Calculated properties

Task: estimate the CCSD(T)//PBE0-D3(BJ) result for the gas-phase reaction TiI4 + HF → TiFI3 + HI (remark: not checked against measurements; the barrier from the reactants' complex may be much higher).
Answer: single-step enthalpy barrier at 298 K from separated reactants 46.0 kJ mol⁻¹

Task: estimate the RPBE//rev-vdW-DF2 result for MoO2F2 adsorbed on Mo(110) precovered with 10.7 H per nm² (1.12 nm² cell) (remark: the same calculation in rev-vdW-DF2 missed its lab check on clean surfaces; it may split as it lands).
Answer: E<sub>ads</sub> − E<sub>ads</sub>(clean surface), positive if weaker 0.59 eV

Task: estimate the ωB97M-V//ωB97X-D3(BJ) result for the gas-phase dissociation Hf(NMe2)(OH)2⁻ → Hf(OH)2⁻ + NMe2 (remark: not checked against measurements).
Answer: dissociation energy D_0 3.88 eV

Q: What does optB88-vdW//r2SCAN+rVV10 give for the reaction O-H* + Hf(NMe2)4 → O-Hf(NMe2)3* + HNMe2 (Hf(NMe2)4 = tetrakis(dimethylamido)hafnium) at a full inhibitor layer of acetylacetone (enol) (bound by Hacac + OH* → C5H7O2* + H2O; 3.3 per nm²), less one molecule per cell, on amorphous HfO<sub>2</sub> with 6.7 OH/nm² (1.19 nm² cell) (remark: not checked against measurements; a surface atom is drawn up, over an unknown barrier; one patch of a glass that a learned potential made)?
A: The ΔE<sub>r</sub> for forming the adsorbed products from the non-interacting reactants is -0.73 eV and the overall reaction energy, separated reactants to separated products is -0.13 eV.

Task: estimate the DFT (LDA) result for Ta-doped polar orthorhombic (Pca2_1) ZrO<sub>2</sub> with Ta on 12.5% of the cation sites and compensating vacancies on 3.12% of the cation sites (stress-free, one quasi-random Zr27Ta4O64 cell, uniform polarization reversal through the tetragonal structure) (remark: the same calculation in r2SCAN+rVV10 missed its lab check; real films switch at far lower fields).
Answer: intrinsic E<sub>c</sub> from the steepest slope of the path (forward) 8.3 MV/cm and E<sub>c</sub> (intrinsic, max. path slope, backward) 11.2 MV/cm

Task: estimate the harmonic transition-state theory on r2SCAN+rVV10//rev-vdW-DF2 result for the reaction cyclo[CH(SiCl3)CHCHCHCH]* → (Cp)* + SiCl3* on Si-terminated IrSi(011) (axes b < a < c) (remark: the same calculation in rev-vdW-DF2 missed its lab check on barriers).
Answer: log10 of the forward rate coefficient in s⁻¹ at 200 °C -6.2, log10 of the forward rate coefficient in s⁻¹ at 300 °C -2.5, log10 of the forward rate coefficient in s⁻¹ at 400 °C 0.1, log10 of the site-normalized backward rate constant in s⁻¹ at unit coverages, 300 °C -9.6 and log10 of the reaction probability per incident gas molecule at 300 °C -3.0

Q: What does r2SCAN on HSE06 geometries give for a defect pair of a H interstitial and a vacancy on the Al sublattice in alpha-Al<sub>2</sub>O<sub>3</sub> in R-3c (charge -1, spin 1/2, about C1 symmetry, nucleus: O with 3 Al at 1.87 to 1.94 Å, with the most spin) (remark: in a test radical the isotropic part was over 25% off the all-electron value)?
A: The isotropic hyperfine parameter a for ¹⁷O is -85.7 MHz and the anisotropic ¹⁷O hyperfine coupling constant b (A∥ = a + 2b) is -106 MHz.

Q: What does transition-state theory on r2SCAN+rVV10 give for the reaction Ru(dmbd)(CO)2* + H2 → Ru(dmbd)(CO)(H2)* + CO (with the co-reactant's H-H bond parted) on amorphous Si3N4 with 4.3 NH2 and 4.3 NH per nm², carrying the product of Ru(dmbd)(CO)3 → Ru(dmbd)(CO)2* + CO (1.16 nm² cell, gas at 10 Pa) (remark: not checked against measurements; its edge-sharing tetrahedra may be unusually reactive; one patch of a glass that a learned potential made; the ligand could probably leave far faster unaided; the slab has a lower form; with estimated vibrations)?
A: The log10(r<sub>net</sub> / s⁻¹) per site at 150 °C, competing reactions neglected is -22.5, the log10(r<sub>net</sub> / s⁻¹) per site at 250 °C, competing reactions neglected is -17.7, the log10(r<sub>net</sub> / s⁻¹) per site at 350 °C, competing reactions neglected is -14.4 and the log10(r<sub>net</sub> / s⁻¹) per site at 450 °C, competing reactions neglected is -12.1.

Task: estimate the PBEsol + Boltzmann transport with a constant mean free path result for La<sub>4</sub>CoCd in F-43m (r2SCAN structure) (remark: not checked against measurements).
Answer: three-axis average of the transverse orbital MR at a field-mean free path product of 100 T nm 3.9 %, three-axis average of the transverse orbital MR at a field-mean free path product of 1000 T nm 92 %, three-axis-averaged longitudinal orbital magnetoresistance at Bλ = 100 T·nm 1.4 % and three-axis-averaged longitudinal orbital magnetoresistance at Bλ = 1000 T·nm 16 %

Q: What does DFT-HSE06 give for a defect pair of N on a lattice site and Au on a lattice site in Si (charge -1, spin 1/2, about Cs symmetry, nucleus: Si with 4 Si at 2.35 to 2.37 Å, 3.78 Å from the atom with the most spin, mean of 2 alike) (remark: the isotropic part lacks core polarization)?
A: The isotropic ²⁹Si hyperfine parameter A<sub>iso</sub> is -26.5 MHz and the anisotropic part b of the silicon-29 hyperfine interaction (where A∥ = a + 2b) is -3.87 MHz.

Task: estimate the r2SCAN molecular dynamics result for one impact of a neutral 8 eV He atom on bare W(100) slab (incident along the normal, on a line that passes 1.86 Å from W at the top and 1.91 Å from W at the top, slab at 0 K, at the moment of the greatest force on the projectile) (remark: one trajectory, not a mean).
Answer: instantaneous force on the projectile 9.5 eV/Å, distance between the projectile and the nearest W atom 1.47 Å, projectile depth d below the host's uppermost atom (d < 0 above it) 0.57 Å and projectile kinetic energy 1.31 eV

Task: estimate the HSE06 on r2SCAN+rVV10 geometries result for La-doped monoclinic ZrO<sub>2</sub> (P21/c) with La on 6.25% of cation sites and charge-compensating vacancies on 1.56% of O sites (clamped to the polar phase's (001) plane at -3% biaxial strain, in its own lowest orientation, one quasi-random Zr30La2O63 cell) (remark: not checked against measurements).
Answer: calculated bandgap (counting any defect levels) 5.07 eV

Q: What does DFT-r2SCAN give for an O atom (bonded to 2 In and 1 Ga at 1.82 to 2.14 Å) in low-density a-InGaZnO<sub>4</sub> (ρ = 5.24 g/cm³) (defect-free, quenched sample 7) (remark: such values missed their lab check; a learned potential made the glass)?
A: The oxygen-17 quadrupolar coupling C_Q is 5.89 MHz and the quadrupole asymmetry parameter η is 0.48.

Task: estimate the DD-RSH-CAM result for Mo replacing Si in 4H-SiC (on the 2a site with 4 C neighbours at a mean 1.88 Å) (remark: less sure for a partly filled d or f shell).
Answer: (2+/+) CTL above the VBM 0.64 eV, (2+/+) CTL below the CBM 2.70 eV, (+/0) CTL above the VBM 1.24 eV, (+/0) CTL below the CBM 2.10 eV, (0/−) CTL above the VBM 3.17 eV and (0/−) CTL below the CBM 0.17 eV

Q: What does DFT-r2SCAN give for an In atom (bonded to 6 O; 3.88 Å from the defect) at interstitial H (charge -1; as H on metal; nearest metals Zn at 1.8 Å, In at 1.9 Å, Zn at 2.0 Å, Zn at 3.0 Å and In at 3.1 Å) in In-Zn-O in the amorphous phase (In:Zn at. ratio 1:1) (remark: not checked against measurements; a learned potential made the glass; it may ionize in a larger cell; usually not the lowest form at this charge; without the cell's charged background, about 0.2 eV higher per unit of positive charge; with the core hole its sign may differ)?
A: The initial-state In 1s core-level binding energy shift relative to the In average in the defect-free film is 0.10 eV and the initial-state chemical shift of the In 1s XPS binding energy from the same atom's defect-free value is 0.04 eV.

Task: estimate the r2SCAN + Landauer transport result for Cl at the (11-21)[1-100] symmetric tilt grain boundary in hcp Ru (substituting for Ru, 1.19 solute atoms per nm²) (remark: this method missed its lab check on pure metals' clean boundaries).
Answer: solute-induced increase in specific grain boundary resistance 0.107 fΩ m², RA product 0.503 fΩ m², R̄ 44.1 % and G/A (Landauer) 0.8766 ×10¹⁵ S/m²

Task: estimate the r2SCAN on r2SCAN+rVV10 geometries result for one Ar atom in a-SiCN:H (21 at.% H, Si<sub>46</sub>N<sub>32</sub>C<sub>26</sub>H<sub>28</sub>) (at one cell's lowest site, centred 2.08 Å from the nearest atom of the undisturbed glass, closest contact Ar to H 2.59 Å) (remark: not checked against measurements; the glass is a bond-switching model; bonds of the glass change).
Answer: dissolution energy (referenced to the free gas, negative if favorable) 0.09 eV

Q: What does CCSD(T)//ωB97X-D3(BJ) give for the gas-phase dissociative ionization e⁻ + SnEtCl2 → SnCl2 + C2H5⁺ + 2 e⁻ (remark: not checked against measurements)?
A: The thermochemical threshold at 0 K is 8.94 eV.

Task: estimate the DFT-r2SCAN result for an In atom (bonded to 4 O; 3.39 Å from the defect) at an O vacancy (charge +2; the missing O was bonded to 2 In, 1 Ga and 1 Zn; nearest metals In at 2.0 Å, Zn at 2.3 Å, Ga at 2.3 Å, In at 2.7 Å and In at 3.4 Å) in amorphous oxide with a metal composition of In:Ga:Zn = 4:2:3 (remark: such values missed their lab check, which had only other elements; a learned potential made the glass; the structure isn't a minimum in HSE06).
Answer: ¹¹⁵In NMR quadrupolar coupling parameter C_Q -171 MHz and quadrupole asymmetry parameter η 0.31

Q: What does HSE06 on r2SCAN geometries give for an In atom (bonded to 4 O at 2.02 to 2.09 Å) in In-Ga-O in the amorphous phase (In:Ga at. ratio 1:1) (defect-free, quenched sample 1) (remark: such values missed their lab check, which had only other elements; a learned potential made the glass)?
A: The ¹¹⁵In NMR quadrupolar coupling parameter C_Q is 268 MHz.

Q: What does r2SCAN ΔSCF on r2SCAN+rVV10 geometries give for an F atom (bonded to N; one of 3 alike) of intact adsorbed NF3 on bare (110) face of RuAl (coverage 1.00 per nm²) (remark: its lab check passed, but had no case like this; at best metastable, as a reacted form is lower)?
A: The F 1s core-electron binding energy (CEBE) from E<sub>F</sub> on a scale anchored to one measured line is 685.18 eV.

Q: What does DFT-r2SCAN give for Zn replacing Al in zinc-blende AlP in F-43m?
A: The nearest-neighbour Zn–P distance, charge state 0 is 2.33 Å and the Zn off-site displacement, q = 0 is 0.18 Å.

Task: estimate the r2SCAN+rVV10 result for Si(nPr)Cl3 adsorbed on α-cristobalite SiO2(101) with 2.4 OSiMe3 and 2.4 OH per nm² (coverage 0.61 per nm², intact) (remark: not checked against measurements; one of several forms of this termination).
Answer: energy of adsorption, negative when adsorption is favorable -0.57 eV

Task: estimate the LDA on r2SCAN+rVV10 geometries result for polar orthorhombic Pca2₁ Hf<sub>0.5</sub>Zr<sub>0.5</sub>O<sub>2</sub> with Al on an Hf site paired with a vacant O site at the 180° domain wall on (100) (with the tetragonal pattern reversed and the polar layers in register, cations ordered in planes that alternate along c, charge +1, defect at (0, 0, 0) and (0.25, -0.25, 0.25) of the non-polar parent's cell, 3-fold O site, one defect per 51 Å² of wall, wall moving with oxygen crossing the cation plane) (remark: not checked against measurements).
Answer: barrier to domain-wall motion in the defect-free reference, same wall area 0.138 eV

Q: What does RPBE//rev-vdW-DF2 give for the reaction Rh(acac)(cod)* → Rh(cyclo[CH2CH2CHCHCH2CHCHCH])(acac)* + H* on Rh(111) precovered with 0.6 acac per nm² (1.57 nm² cell, acac: acetylacetonate, cod: 1,5-cyclooctadiene)?
A: The TS energy vs. gas-phase reactant is 1.63 eV and the change in transition-state energy from the clean surface, with both energies relative to the gas is 0.07 eV.

Task: estimate the LAK on r2SCAN geometries result for an O atom (neighbours Ga at 1.83 Å (which has 3 O), Ga at 1.91 Å (5 O), Ga at 1.93 Å (5 O); 2.63 Å from the defect) at an O vacancy (charge +1; the missing O was bonded to 4 Ga; nearest metals Ga at 1.9 Å, Ga at 2.2 Å, Ga at 2.3 Å, Ga at 2.4 Å and Ga at 3.5 Å) in In-Ga-O in the amorphous phase (In:Ga at. ratio 1:5) (remark: not checked against measurements; a learned potential made the glass; it may ionize in a larger cell; this form is never the stable one in HSE06).
Answer: ¹⁷O isotropic hfcc -78.0 MHz, ¹⁷O hyperfine principal value (smallest in magnitude) -68.0 MHz, ¹⁷O HFC tensor principal value of intermediate magnitude -69.0 MHz and ¹⁷O hyperfine principal value (largest in magnitude) -96.0 MHz

Q: What does r2SCAN+rVV10 give for the etch step SF4(g) → 2 F (each on 1 Al) + SF2 (on 1 N) (SF4 breaking its S-F bond) on bare (10-10)-oriented AlN substrate (0.93 nm² cell)?
A: The ΔZPE_rxn (separated reactants → product) is 0.01 eV.

Q: What does PBEsol + transition-state theory with r2SCAN vibrations give for the Si vacancy on Rh/Si-terminated B20 RhSi(100) (ideal cut, lowest-energy termination) (remark: the same calculation in r2SCAN missed its lab check on pure metals' adatoms)?
A: The log₁₀ D<sub>defect</sub> (cm²/s, 300 °C, faster of two orthogonal surface axes) is -12.5, the log10 of the surface mass-transfer diffusivity δD in cm³/s at 100 °C along the faster-diffusing of two orthogonal surface axes of a stoichiometric crystal is -39.1, the log10 of the surface mass-transfer diffusivity δD in cm³/s at 300 °C along the faster-diffusing of two orthogonal surface axes of a stoichiometric crystal is -29.0 and the log10 of the surface mass-transfer diffusivity δD in cm³/s at 400 °C along the faster-diffusing of two orthogonal surface axes of a stoichiometric crystal is -26.2.

Task: estimate the LC-ωPBE-D3(BJ)/SMD//B3LYP-D4 with no outer waters and a literature proton hydration energy result for the aqueous equilibrium [Hf(OH)2(H2O)6]²⁺ + HSO4⁻ + H⁺ ⇌ [Hf(SO4)(H2O)7]²⁺ + H2O (ligand, in any protonation state: sulfate) (remark: not checked against measurements, and ωB97M-V/SMD's mean absolute error on binding constants is 8.1 log units).
Answer: log10(K<sub>eq</sub>) at T = 25 °C 6.8

Task: estimate the r2SCAN-D4/SMD//B3LYP-D4 result for Si–N bond cleavage by F⁻ in the silicon nitride cluster model Si(NH<sub>2</sub>)F<sub>2</sub>-N(SiH<sub>3</sub>)<sub>2</sub> in aqueous solution (3 further explicit waters, etchant at 1 mol/L, associative path) (remark: this method missed its lab check).
Answer: relative Gibbs energy of the pre-reactive complex (25 °C, separated reactants as zero) 23.4 kJ mol⁻¹, free energy of the Si–F bond-forming transition state TS1 relative to the isolated reactants at 25 °C 39.4 kJ mol⁻¹, free-energy difference at 25 °C (first intermediate, an adduct, minus separated reactants) -16.0 kJ mol⁻¹, free energy of the second transition state (Si-O bond formation with 2 hydrogen transfers) with respect to the isolated reactants at 25 °C 31.6 kJ mol⁻¹, G(INT2, adduct) − G(separated reactants) at 25 °C -44.1 kJ mol⁻¹ and Gibbs energy ΔG at 25 °C of the third intermediate (an adduct) referenced to infinitely separated reactants 13.7 kJ mol⁻¹

Q: What does LC-ωPBE-D3(BJ)/SMD//B3LYP-D4 give for the reaction SiH<sub>2</sub>(SiH<sub>3</sub>)-SiH<sub>3</sub> + HF (Si-Si cleavage, aqueous, Si cluster model) (3 further explicit waters, etchant at 1 mol/L, direct path with no adduct) (remark: this method missed its lab check)?
A: The Gibbs free energy barrier at 25 °C (largest rise from the reactants or any preceding minimum) is 116.0 kJ mol⁻¹ and the lg(k/s⁻¹) per bond from Eyring theory at 25 °C and c(etchant) = 1 mol/L is -7.5.

Task: estimate the DFT-HSE06 result for a Si dangling bond (backed by three O) near the interface of SiO2 on Si(111) (model 2) (1.2 Å into the amorphous SiO2 from interface 1, Fermi level at the VBM of Si, against H2 molecules) (remark: one site in one model; a nearby site is lower; a lower state of another sort isn't counted; not checked against measurements).
Answer: defect formation energy at charge -1, measured from the H-passivated configuration of the site 3.52 eV